Simulation summary

Task: estimate the r2SCAN+D4 result for NbSeF₃ (R3m).
Answer: volume 23.4 Å³/atom